Computed values

compound & case & theory & remark & result \\
\hline
Pb3Ca on top of a-HfSiO4 & - & r2SCAN with HSE06 band edges & a learned potential made the glass; doubtful & hole barrier 5.204 eV \\
GeO2/Ge(001) heterojunction with In replacing an interfacial Ge atom & incorporated dose: 1.55x10^14 at/cm2 & r2SCAN & a nearly equal site gives another shift; a lone dopant may differ; an idealized interface; this method failed its lab check & segregation energy (from the interior of Ge) -0.17 eV \\
LaZn/InAlAs2(001) interface & - & r2SCAN with HSE06 band edges & this method failed its lab check & electron barrier 0.18 eV; hole barrier 1.18 eV \\
BaMg2Sb2(0001) grown on Sb2Se3(100) & - & r2SCAN+rVV10 with HSE06 band edges & - & valence offset (film less substrate) 1.27 eV; conduction offset (film less substrate) 1.09 eV \\